{"formula": "Zn7MgSe8", "sg": "F-43m, no. 216", "case": "Ge_Zn defect, an ordered alloy, on the 4b site with 4 Se neighbours at a mean 2.47 Å", "xc": "DD-RSH-CAM", "zero-phonon transition energy for electron capture by the q = +2 defect [eV]": 1.67, "lattice relaxation energy for electron capture by the +2 charge state [eV]": 0.64, "mean phonon energy ħω for electron capture at q = +2 [meV]": 24, "lower bound on the Huang–Rhys factor S for electron capture in charge state +2": 26.5, "classical NMP barrier (e⁻ capture, initial charge state +2) [eV]": 0.41, "peak photon energy emitted if electron capture by the +2 charge state is radiative [eV]": 1.03}
{"formula": "Al3GaP4", "sg": "P-43m, no. 215", "case": "Hf_Ga defect, an ordered alloy", "xc": "r²SCAN with HSE06 band edges + a polaron self-interaction correction", "remark": "this method missed its lab check on levels", "zero-phonon line for hole capture in charge state 0 [eV]": 1.86, "lattice reorganization energy λ (h⁺ capture, initial q = 0) [eV]": 0.11, "emission bandwidth at 300 K for hole capture by a center of charge 0 [eV]": 0.17}
{"formula": "Al3InP4", "sg": "P-43m, no. 215", "case": "Ta_Al defect, an ordered alloy", "xc": "r²SCAN with HSE06 band edges", "zero-phonon line for hole capture in charge state 0 [eV]": 1.37, "lattice reorganization energy λ (h⁺ capture, initial q = 0) [eV]": 0.14, "emission bandwidth at 300 K for hole capture by a center of charge 0 [eV]": 0.20}
{"formula": "AlGa3P4", "sg": "P-43m, no. 215", "case": "Ni_Ga defect, an ordered alloy", "xc": "r²SCAN with HSE06 band edges", "remark": "this method missed its lab check on levels", "zero-phonon transition energy for electron capture by the q = 0 defect [eV]": 1.41, "lattice relaxation energy for electron capture by the 0 charge state [eV]": 0.19, "mean phonon energy ħω for electron capture at q = 0 [meV]": 32, "lower bound on the Huang–Rhys factor S for electron capture in charge state 0": 5.9, "classical NMP barrier (e⁻ capture, initial charge state 0) [eV]": 1.98, "full width at half maximum of the emission band at 300 K for electron capture at charge 0 [eV]": 0.25}
{"formula": "rutile MgF2", "sg": "P42/mnm", "case": "Er on Mg's site", "xc": "HSE06 hybrid DFT", "remark": "a lower state may be missing; this method missed its lab check on levels", "zero-phonon line for hole capture in charge state 0 [eV]": 8.84, "lattice reorganization energy λ (h⁺ capture, initial q = 0) [eV]": 1.44, "mean phonon energy ħω for hole capture at q = 0 [meV]": 56, "lower bound on the electron–phonon coupling strength (Huang–Rhys S) for hole capture at defect charge 0": 25.7, "classical activation barrier to radiationless hole capture at a centre of charge 0 [eV]": 9.51, "luminescence peak if a centre of charge 0 captures a hole radiatively [eV]": 7.40}